Simulation summary

crystal, system, method, remark, result
"fluorinated monoclinic HfO2(-111), with 18.3 F per nm²", "ligand transfer F* + TiCl4 → Cl* + TiFCl3, which hands Cl to a top Hf atom (originally bonded to 5 F and 3 O; already with 2 Cl in place of as many F; already 2.8 Å from its original site), 1.31 nm² cell", transition-state theory on HSE06-D3(BJ)//r2SCAN+rVV10, "r2SCAN+rVV10 missed its lab check on barriers; a higher saddle may lie on the way; a ligand has nearly transferred in the adsorbed state; a lower path may exist; the barrier may be largely the molecule's release from another site; the starting surface has a lower form; the surface is metastable, as it has a lower form", "log10 of the rate constant of crossing the barrier in s⁻¹ (from the adsorbed state, 150 °C) -6.1; log10 of the rate constant of crossing the barrier in s⁻¹ (from the adsorbed state, 250 °C) -2.6; log10 of the rate constant of crossing the barrier in s⁻¹ (from the adsorbed state, 350 °C) -0.2"
bare GaN(10-10), "ordered monolayer of the carboxylic acid C11H5F17O2 (R-COOH → RCOO* + H*, R = 1H,1H,2H,2H-perfluorodecyl, H* on a surface anion), 2.03 molecules per nm², 1 per cell", BEEF-vdW on rev-vdW-DF2 geometries, this kind of calculation missed its lab check; such changes were mostly too negative, "change in work function on coating (the step in the vacuum level, with no band bending) -0.35 eV"
"aqueous conversion of [Nb(O2)3(H2O)2]⁻ (roughly dodecahedral, singlet, ligand bound by 6 O) to [Nb(O2)3(H2O)]⁻ (capped octahedral, singlet, ligand bound by 6 O)", "balanced by liquid water; ligand, in any protonation state: peroxide", LC-ωPBE-D3(BJ)/SMD//B3LYP-D4 with no outer waters, not checked against measurements, standard Gibbs energy change at 25 °C -11.3 kJ/mol
amorphous ternary oxide containing indium and zinc in a mole ratio of 1 to 2, "Zn atom (bonded to 5 O; 3.22 Å from the defect) at an O vacancy (charge 0; the missing O was bonded to 2 In and 2 Zn; nearest metals In at 1.7 Å, Zn at 2.1 Å, Zn at 2.4 Å, In at 2.6 Å and Zn at 3.2 Å)", HSE06 on r2SCAN geometries, such values missed their lab check; a learned potential made the glass; it may ionize in a larger cell, quadrupole coupling C_Q of ⁶⁷Zn 29.8 MHz
gaseous V(NHMe)4, name: tetrakis(methylamido)vanadium, PBE0-D3(BJ)//ωB97X-D3(BJ), not checked against measurements, vertical ionization energy 6.95 eV; adiabatic ionization energy 6.22 eV; adiabatic electron affinity 0.35 eV; anion vertical detachment energy 0.97 eV
amorphous ternary oxide containing gallium and zinc in a mole ratio of 1 to 2, "O atom (bonded to 1 Ga and 3 Zn; 2.62 Å from the defect) at an O vacancy holding one H (charge -1; as H on metal; the missing O was bonded to 1 Ga and 3 Zn; nearest metals Zn at 1.7 Å, Ga at 1.9 Å, Zn at 1.9 Å, Zn at 2.0 Å and Zn at 3.5 Å)", LAK on r2SCAN geometries, "such values missed their lab check; a learned potential made the glass; it may ionize in a larger cell; metals trap two of the electrons, and in HSE06 such forms are almost never as stable as charge +1; the sign means little, as η is near 1", quadrupole coupling C_Q of ¹⁷O 2.26 MHz
all-amorphous Al₂O₃-on-InGa₃Zn₂O₈ stack, O atom (bonded to 2 Al at 1.76 to 1.78 Å and 1 Ga at 1.85 Å; 2.0 Å from the defect's centre; 0.5 Å into the amorphous Al2O3 from the interface) at an O vacancy (charge +2; 1.9 Å into the amorphous Al2O3 from the interface) in a stack, r2SCAN ΔSCF on HSE06 geometries, atoms' shifts narrowly missed their lab check; one small model of the interface, core-level O 1s binding-energy shift (relative to the same atom without the defect) 0.99 eV
Si(100)-(2×1):Br with one Br per dimer atom, "etch step (*Si)2(*SiBr)SiBr + H2O(g) → (*Si)2(*SiBr)Si(OH) + HBr(g) (H2O replacing Br), cell area 1.18 nm²", HSE06-D3(BJ)//r2SCAN+rVV10, not checked against measurements, "adsorption energy before reaction (negative if bound) -0.25 eV; reaction energy (from the separated reactants to the separated products) 0.30 eV; reaction energy (from the separated reactants to the adsorbed products, before desorption) -0.02 eV; desorption energy of the gaseous product 0.32 eV"
Cl/NiAl(110) at a coverage of 4.3 atoms/nm² on the initially bare surface, "recoil ejection of Cl from the surface, kick along the outward normal to the Cl atom, which has 1 Cl-Ni and 1 Cl-Al bonds to the surface and is outermost, 0.92 nm² cell at 0 K", PBEsol on r2SCAN geometries, not checked against measurements, frozen-atom removal energy (to take neutral Cl far away with every atom frozen) 3.70 eV
CH₂C(CH₂)NCCH₂* → CH₂CNCCH₂* + CH₂* on Co/Si-terminated CoSi₂(110), -, harmonic transition-state theory on rev-vdW-DF2, this method missed its lab check on barriers, "log10 of the forward rate constant in s⁻¹ (200 °C) -0.5; log10 of the forward rate constant in s⁻¹ (300 °C) 2.0; log10 of the forward rate constant in s⁻¹ (400 °C) 3.7; log10 of the backward rate constant in s⁻¹ (300 °C, per site at unit coverages) 0.4"
amorphous InGaZnO4 with 6.9 OH per nm², "surface O atom (bonded to Zn and Ga, and to Si of the adsorbate; 0.5 Å below the adsorbate-free surface's top heavy atom) beside intact adsorbed SiH2(NHtBu)2, coverage 0.43 per nm²", r2SCAN+rVV10, "one small patch, and a learned potential made the glass; the surface is metastable, as it has a lower form; a bond of the surface opens", bond length O-Zn 1.92 Å; bond length O-Ga 1.95 Å; bond length O-Si (to the adsorbate) 1.71 Å
rhombohedral yttrium oxyfluoride, N replacing O, DD-RSH-CAM, the host's gap may be too wide; this method missed its lab check, transition level above valence band (+4/+2) 3.09 eV; transition level below conduction band (+4/+2) 5.44 eV; transition level above valence band (0/-1) 3.90 eV; transition level below conduction band (0/-1) 4.63 eV
α-cristobalite SiO2(101) with 4.9 single silanols per nm², "band of the Si-O stretch of OH bonded to Hf and Si (mixed with the torsion of OH bonded to Si; 2 modes per cell) at the reacting site before the step Hf-O-H* + TiCl4 → Hf-O-TiCl3* + HCl (earlier: HfCl4 binds at O-H and loses Cl as HCl, then H2O replaces the grafted group's Cl with OH, releasing HCl (three times)), 1.6 nm² cell", PBEsol, not checked against measurements, "infrared intensity (per cell, field normal to the surface) 22 km/mol"
the reaction CH3C(CH2)NCCH3* → CH3CNC(CH2)CH2* + H* on Al/Cu-terminated θ-CuAl2(101), -, harmonic transition-state theory on rev-vdW-DF2, this method missed its lab check on barriers, "log10 of the forward rate constant in s⁻¹ (200 °C) 4.2; log10 of the forward rate constant in s⁻¹ (300 °C) 5.8; log10 of the forward rate constant in s⁻¹ (400 °C) 7.0; log10 of the backward rate constant in s⁻¹ (300 °C, per site at unit coverages) 5.8"
"hydroxylated rutile SnO2(110), with 4.7 terminal OH and 4.7 bridging OH per nm²", "reaction O-GaEt2* + H2O → O-GaEt(OH)* + C2H6 (co-reactant's ligand exchange; following O-H* + GaEt3 → O-GaEt2* + C2H6; the grafted Ga is bonded to one O and one OH of the surface), 1.29 nm² cell", transition-state theory on RPBE//r2SCAN+rVV10, r2SCAN+rVV10 missed its lab check on barriers; sensitive to the slab's thickness, "log10 of the rate constant of crossing the barrier in s⁻¹ (from the adsorbed state, 300 °C) 1.3; log10 of the rate constant of crossing the barrier in s⁻¹ (from the adsorbed state, 400 °C) 2.9"
monoclinic gallia, "vanadium replacing Ga, charge 0, spin 1, on the Ga site with 6 O at a mean 2.00 Å, about Cs symmetry, nucleus: O with 2 Ga at 1.84 Å and 1 V at 1.95 Å, 1.95 Å from the atom with the most spin", r2SCAN on HSE06 geometries, in a test radical the isotropic part was over 25% off the all-electron value, isotropic ¹⁷O hyperfine coupling a 2.39 MHz; axial ¹⁷O hyperfine coupling b (A∥ = a + 2b) 1.74 MHz
rhombohedral lanthanum aluminum oxide, "P replacing La, chemical potentials referenced to the elemental phases", r2SCAN with HSE06 band edges, not checked against measurements, formation energy with Fermi level in mid gap 7.84 eV; most stable charge with Fermi level in mid gap 0.00 e
carbon on the oxygen site with added hydrogen near the interface of a-SiO₂ on a-InGaZnO₄, 2.5 Å from interface 2 on the amorphous InGaZnO₄ side, HISS, one site in one model; a metastable level in HSE06; the glass itself may hold the carrier; the passivant doesn't stay bonded at the defect; includes a wider rearrangement of the stack; an unsure charge correction; the same calculation in HSE06 missed its lab check, transition level above valence band of amorphous InGaZnO4 (+7/+6) 3.17 eV
clean MnO(100), "reaction Mn* + SiCl4(g) → [1 Si in Mn's place, with 2 Cl adsorbed]* + MnCl2(g) at a top Mn atom (originally bonded to 5 O), 1.35 nm² supercell", HSE06-D3(BJ)//r2SCAN+rVV10, not checked against measurements, reaction energy of the conversion -2.17 eV
amorphous ternary oxide containing indium and gallium in a mole ratio of 2 to 1, "In atom (with a share of the trapped electrons; neighbours O at 2.11, 2.12 and 2.15 Å; nearest metal In at 2.75 Å; 1.8 Å from the defect) at an O vacancy (charge 0; the missing O was bonded to 4 In; nearest metals In at 1.8 Å, In at 2.1 Å, In at 2.3 Å, In at 2.7 Å and Ga at 3.7 Å)", r²SCAN, not checked against measurements; a learned potential made the glass; with the core hole its sign may differ, initial-state In 1s binding-energy shift (relative to its element's mean in the defect-free film) 0.62 eV; initial-state In 1s binding-energy shift (relative to the same atom without the defect) -0.17 eV
amorphous ternary oxide containing indium and gallium in a mole ratio of 1 to 5, "Ga atom (neighbours O at 1.84, 1.85, 1.86 and 1.88 Å; nearest metal Ga at 3.16 Å; 2.27 Å from the defect) at an O vacancy (charge +2; the missing O was bonded to 1 In and 2 Ga; nearest metals Ga at 1.9 Å, In at 2.2 Å, Ga at 2.3 Å, Ga at 3.2 Å and Ga at 3.3 Å)", LAK ΔSCF on r2SCAN geometries, "not checked against measurements; a learned potential made the glass; without the cell's charged background, about 0.2 eV higher per unit of positive charge", core-level Ga 2p binding-energy shift (relative to its element's mean in the defect-free film) 0.60 eV
a 3-atom Sn cluster on monolayer 1T-HfS2, lowest flat-lying form, r2SCAN+rVV10, -, shortest Sn-Sn distance within the cluster 2.97 Å; shortest distance to a surface S atom 2.57 Å; net Bader charge on the cluster 1.41 e; net Hirshfeld spin moment on the cluster 0.0 μB; adhesion energy against the free cluster frozen in this shape (positive if bound) 2.43 eV
gaseous SiMe3Br, name: bromotrimethylsilane, binary-encounter-Bethe (BEB) theory on G0W0 levels//ωB97X-D3(BJ), not checked against measurements, total electron-impact ionization cross section at 100 eV 16.4 Å²; total electron-impact ionization cross section at 200 eV 12.5 Å²; total electron-impact ionization cross section at 500 eV 7.08 Å²; total electron-impact ionization cross section at 1000 eV 4.23 Å²
a Ga vacancy near the interface of pseudomorphic Al0.5Ga0.5N on GaN(0001), "3.5 Å into the Al0.5Ga0.5N from interface 2, the N face, (000-1), of GaN against Al0.5Ga0.5N, at a site bonded to 4 N", HSE06, one site in one model; this method missed its lab check, vertical level above valence band of GaN (charge 0 to -1) 1.90 eV; relaxation energy after the vertical transition (charge 0 to -1) 0.66 eV; vertical level above valence band of GaN (charge -1 to 0) 0.65 eV; relaxation energy after the vertical transition (charge -1 to 0) 0.58 eV; mass-weighted displacement ΔQ between the charge states (0/-1) 1.8 amu^½ Å